Simulation summary

According to optB88-vdW, monoclinic Ti₂B [C2/m] has a density of electronic states g(E) within roughly 0.4 eV on either side of the Fermi level of 0.825 states/eV per atom.

According to r2SCAN+SOC, a Pb-on-Mg substitution (12-fold site) in triclinic Mg₉LaGa₃ [P1̄] (1/18 substitution) has a density of electronic states g(E) within roughly 0.4 eV on either side of the Fermi level of 0.386 states/eV per atom.

At the r2SCAN+rVV10 level, a Fe-on-Ir substitution in orthorhombic Sr₂CaIr [Pnma] (1/8 substitution) shows a density of electronic states g(E) within roughly 0.4 eV on either side of the Fermi level of 0.560 states/eV per atom, a spin polarisation near the Fermi level of 3.16 %, a M_tot per cell of 2.359 Bohr magnetons and a largest local spin magnetic moment μ_spin of 2.933 Bohr magnetons.

At the DFT-LDA level, monoclinic VSn₂TaSe₈ [P2/m] shows a density of electronic states g(E) within roughly 0.4 eV on either side of the Fermi level of 0.538 states/eV per atom, a spin polarisation near the Fermi level of 31.05 % and a largest local spin magnetic moment μ_spin of 0.864 Bohr magnetons.

According to DFT (PBEsol), MgCrIn5 [P4/mmm] has a density of electronic states g(E) within roughly 0.4 eV on either side of the Fermi level of 0.484 states/eV per atom and a largest local spin magnetic moment μ_spin of 3.260 Bohr magnetons.

At the r2SCAN-L level, cubic ordered W₀.₂₅Mo₀.₇₅ [Pm3̄n] shows a density of electronic states g(E) within roughly 0.4 eV on either side of the Fermi level of 0.607 states/eV per atom.

According to r2SCAN meta-GGA, an Al-on-Ge substitution in rhombohedral Mn₃GeC [R3̄m] (1/7 substitution) has a density of electronic states g(E) within roughly 0.4 eV on either side of the Fermi level of 0.508 states/eV per atom, a spin polarisation near the Fermi level of -44.29 %, a M_tot per cell of 72.56 Bohr magnetons and a largest local spin magnetic moment μ_spin of 3.325 Bohr magnetons.

At the DFT (PBEsol) level, rhombohedral Zr₂V₃Ir [R3̄m] (remark: doubtful: the average over energy may be far from the value at the Fermi level itself, and can even change the other way) shows a density of electronic states g(E) within roughly 0.4 eV on either side of the Fermi level of 0.887 states/eV per atom.

At the HSE06 hybrid DFT level, neutral Mg on the Sn site (site 1 of 2) in monoclinic MgSn₂HgSe₄ [P2/m] (32-atom simulation cell) shows a density of electronic states g(E) within roughly 0.4 eV on either side of the Fermi level of 0.129 states/eV per atom.

According to BEEF-vdW, a neutral Ir monovacancy (next to 8 Al, 3 Cu and 3 Ir) in orthorhombic IrNi₂CuAl₄ [Pmm2] (32-atom simulation cell) has a density of electronic states g(E) within roughly 0.4 eV on either side of the Fermi level of 0.335 states/eV per atom.

At the DFT (PBEsol) level, a neutral Ag monovacancy (next to 4 Ag, 8 Ba and 2 Pd) in monoclinic Ba₆PdAg₅ [C2/m] (36-atom simulation cell) shows a density of electronic states g(E) within roughly 0.4 eV on either side of the Fermi level of 0.766 states/eV per atom.

At the DFT (PBEsol) level, Ag substituting for Mo in TiV2Mo [F-43m] (25% Ag) shows a density of electronic states g(E) within roughly 0.4 eV on either side of the Fermi level of 1.322 states/eV per atom.

According to HISS, hexagonal HfMo₂N₃ [P6₃22] has a density of electronic states g(E) within roughly 0.4 eV on either side of the Fermi level of 0.316 states/eV per atom.

At the HSE06 hybrid DFT level, a neutral In monovacancy (5-fold site) in orthorhombic In₅AlAs₃Sb₃ [Amm2] (24-atom simulation cell) shows a density of electronic states g(E) within roughly 0.4 eV on either side of the Fermi level of 0.301 states/eV per atom.

At the DFT (PBEsol) level, a neutral Ar interstitial in tetragonal Sc₂AsSe [P4/mmm] (32-atom simulation cell) shows a density of electronic states g(E) within roughly 0.4 eV on either side of the Fermi level of 0.399 states/eV per atom.

At the HSE06 hybrid DFT level, Zn substituting for Ni in Zr3Ni [Cmcm] (1 in 6) shows a density of electronic states g(E) within roughly 0.4 eV on either side of the Fermi level of 0.837 states/eV per atom.